tetragonal Mg2Pd9Te in P4/mmm
functional: r²SCAN
imaginary part of the interband dielectric function at 3 eV: 12
imaginary part of the interband dielectric function at 5 eV: 5.0

PtAgIn4 in P4/mmm
functional: r²SCAN
imaginary part of the interband dielectric function at 3 eV: 7.2
imaginary part of the interband dielectric function at 5 eV: 4.0

monoclinic Ba3Au2Al4 in C2/m
functional: r²SCAN
imaginary part of the interband dielectric function at 3 eV: 8.6
imaginary part of the interband dielectric function at 5 eV: 5.0

hexagonal Ti3BBi in P63/mmc
functional: r²SCAN
imaginary part of the interband dielectric function at 0.5 eV: 74
imaginary part of the interband dielectric function at 0.75 eV: 46
imaginary part of the interband dielectric function at 1 eV: 44
imaginary part of the interband dielectric function at 1.25 eV: 37
imaginary part of the interband dielectric function at 1.5 eV: 21
imaginary part of the interband dielectric function at 2 eV: 15

BaIrZn2Ge in P4/mmm
functional: r²SCAN
imaginary part of the interband dielectric function at 3 eV: 17
imaginary part of the interband dielectric function at 5 eV: 7.9

La4BCl4 in C2/m
functional: r2SCAN+rVV10
imaginary part of the interband dielectric function at 3 eV: 4.5
imaginary part of the interband dielectric function at 5 eV: 2.8

cubic CeBe13 in Fm-3c
functional: r²SCAN
imaginary part of the interband dielectric function at 0.5 eV: 67
imaginary part of the interband dielectric function at 0.75 eV: 26
imaginary part of the interband dielectric function at 1 eV: 24
imaginary part of the interband dielectric function at 1.25 eV: 18
imaginary part of the interband dielectric function at 1.5 eV: 18
imaginary part of the interband dielectric function at 2 eV: 16

rhombohedral In2Ta2NbS6 in R32
functional: r²SCAN
imaginary part of the interband dielectric function at 0.5 eV: 2.4
imaginary part of the interband dielectric function at 0.75 eV: 1.9
imaginary part of the interband dielectric function at 1 eV: 0.86
imaginary part of the interband dielectric function at 1.25 eV: 2.0
imaginary part of the interband dielectric function at 1.5 eV: 4.5
imaginary part of the interband dielectric function at 2 eV: 9.8

cubic Nb6SbTe in Pm-3
functional: r²SCAN
imaginary part of the interband dielectric function at 3 eV: 24
imaginary part of the interband dielectric function at 5 eV: 8.9

monoclinic Zn6Ga5 in C2/m
functional: r²SCAN
imaginary part of the interband dielectric function at 3 eV: 8.9
imaginary part of the interband dielectric function at 5 eV: 1.8

monoclinic La2MgNi2Al3 in Cm
functional: r²SCAN
imaginary part of the interband dielectric function at 3 eV: 12
imaginary part of the interband dielectric function at 5 eV: 6.3

tetragonal Hf2CrRh in P4/mmm
functional: r²SCAN
imaginary part of the interband dielectric function at 3 eV: 16
imaginary part of the interband dielectric function at 5 eV: 11

tetragonal SrAg2Sb2 in I4/mmm
functional: r2SCAN+rVV10
imaginary part of the interband dielectric function at 3 eV: 12
imaginary part of the interband dielectric function at 5 eV: 6.4

tetragonal EuC2 in I4/mmm
functional: r²SCAN
imaginary part of the interband dielectric function at 0.5 eV: 24
imaginary part of the interband dielectric function at 0.75 eV: 30
imaginary part of the interband dielectric function at 1 eV: 14
imaginary part of the interband dielectric function at 1.25 eV: 7.6
imaginary part of the interband dielectric function at 1.5 eV: 4.9
imaginary part of the interband dielectric function at 2 eV: 2.5

monoclinic Mg2Ir2Sn in C2/c
functional: r²SCAN
imaginary part of the interband dielectric function at 0.5 eV: 50
imaginary part of the interband dielectric function at 0.75 eV: 34
imaginary part of the interband dielectric function at 1 eV: 32
imaginary part of the interband dielectric function at 1.25 eV: 24
imaginary part of the interband dielectric function at 1.5 eV: 22
imaginary part of the interband dielectric function at 2 eV: 18

LaPd3Pt2 in P6/mmm
functional: r²SCAN
imaginary part of the interband dielectric function at 0.5 eV: 39
imaginary part of the interband dielectric function at 0.75 eV: 32
imaginary part of the interband dielectric function at 1 eV: 31
imaginary part of the interband dielectric function at 1.25 eV: 34
imaginary part of the interband dielectric function at 1.5 eV: 32
imaginary part of the interband dielectric function at 2 eV: 26

rhombohedral SrRuIr2Ga4 in R-3m
functional: r²SCAN
imaginary part of the interband dielectric function at 3 eV: 12
imaginary part of the interband dielectric function at 5 eV: 5.4

tetragonal BaLa2Ag in P4mm
functional: r²SCAN
imaginary part of the interband dielectric function at 3 eV: 7.2
imaginary part of the interband dielectric function at 5 eV: 3.5

tetragonal Mn2Ni9Al in P4/mmm
functional: r²SCAN
imaginary part of the interband dielectric function at 3 eV: 16
imaginary part of the interband dielectric function at 5 eV: 6.3

TiTa2C2 in C2/c
functional: r²SCAN
imaginary part of the interband dielectric function at 3 eV: 12
imaginary part of the interband dielectric function at 5 eV: 11

monoclinic SrCuSi2 in P21/m
functional: r²SCAN
imaginary part of the interband dielectric function at 0.5 eV: 31
imaginary part of the interband dielectric function at 0.75 eV: 26
imaginary part of the interband dielectric function at 1 eV: 25
imaginary part of the interband dielectric function at 1.25 eV: 17
imaginary part of the interband dielectric function at 1.5 eV: 17
imaginary part of the interband dielectric function at 2 eV: 13

tetragonal Ta3Ir4Al in P4/mmm
functional: r²SCAN
imaginary part of the interband dielectric function at 3 eV: 21
imaginary part of the interband dielectric function at 5 eV: 12

tetragonal Ca2MgRh4P3 in P-4m2
functional: r²SCAN
imaginary part of the interband dielectric function at 0.5 eV: 41
imaginary part of the interband dielectric function at 0.75 eV: 44
imaginary part of the interband dielectric function at 1 eV: 38
imaginary part of the interband dielectric function at 1.25 eV: 30
imaginary part of the interband dielectric function at 1.5 eV: 21
imaginary part of the interband dielectric function at 2 eV: 17

cubic Zr4N in Pm-3m
functional: r²SCAN
imaginary part of the interband dielectric function at 0.5 eV: 42
imaginary part of the interband dielectric function at 0.75 eV: 35
imaginary part of the interband dielectric function at 1 eV: 38
imaginary part of the interband dielectric function at 1.25 eV: 28
imaginary part of the interband dielectric function at 1.5 eV: 24
imaginary part of the interband dielectric function at 2 eV: 21

rhombohedral ZrTeS in R3m
functional: r2SCAN+rVV10
imaginary part of the interband dielectric function at 0.5 eV: 0.93
imaginary part of the interband dielectric function at 0.75 eV: 9.0
imaginary part of the interband dielectric function at 1 eV: 8.2
imaginary part of the interband dielectric function at 1.25 eV: 8.8
imaginary part of the interband dielectric function at 1.5 eV: 21
imaginary part of the interband dielectric function at 2 eV: 9.2

monoclinic Sc2Ni6Si in C2/m
functional: r²SCAN
imaginary part of the interband dielectric function at 0.5 eV: 82
imaginary part of the interband dielectric function at 0.75 eV: 64
imaginary part of the interband dielectric function at 1 eV: 46
imaginary part of the interband dielectric function at 1.25 eV: 36
imaginary part of the interband dielectric function at 1.5 eV: 32
imaginary part of the interband dielectric function at 2 eV: 21

monoclinic La4Ni2In3 in P2/m
functional: r²SCAN
imaginary part of the interband dielectric function at 0.5 eV: 68
imaginary part of the interband dielectric function at 0.75 eV: 49
imaginary part of the interband dielectric function at 1 eV: 33
imaginary part of the interband dielectric function at 1.25 eV: 26
imaginary part of the interband dielectric function at 1.5 eV: 24
imaginary part of the interband dielectric function at 2 eV: 21

tetragonal TiTaMoRu in P4mm
functional: r²SCAN
imaginary part of the interband dielectric function at 0.5 eV: 40
imaginary part of the interband dielectric function at 0.75 eV: 35
imaginary part of the interband dielectric function at 1 eV: 24
imaginary part of the interband dielectric function at 1.25 eV: 24
imaginary part of the interband dielectric function at 1.5 eV: 31
imaginary part of the interband dielectric function at 2 eV: 34

monoclinic AgGe3Te4 in Pm
functional: r2SCAN+rVV10
imaginary part of the interband dielectric function at 0.5 eV: 36
imaginary part of the interband dielectric function at 0.75 eV: 36
imaginary part of the interband dielectric function at 1 eV: 20
imaginary part of the interband dielectric function at 1.25 eV: 35
imaginary part of the interband dielectric function at 1.5 eV: 36
imaginary part of the interband dielectric function at 2 eV: 37

LaNi2GaP in P4/nmm
functional: r²SCAN
imaginary part of the interband dielectric function at 3 eV: 11
imaginary part of the interband dielectric function at 5 eV: 9.7

tetragonal Mg2Pt9Au in P4/mmm
functional: r²SCAN
imaginary part of the interband dielectric function at 0.5 eV: 111
imaginary part of the interband dielectric function at 0.75 eV: 84
imaginary part of the interband dielectric function at 1 eV: 56
imaginary part of the interband dielectric function at 1.25 eV: 37
imaginary part of the interband dielectric function at 1.5 eV: 29
imaginary part of the interband dielectric function at 2 eV: 19

monoclinic SbAs2P in Pm
functional: r2SCAN+rVV10
imaginary part of the interband dielectric function at 0.5 eV: 15
imaginary part of the interband dielectric function at 0.75 eV: 7.8
imaginary part of the interband dielectric function at 1 eV: 7.3
imaginary part of the interband dielectric function at 1.25 eV: 8.0
imaginary part of the interband dielectric function at 1.5 eV: 12
imaginary part of the interband dielectric function at 2 eV: 21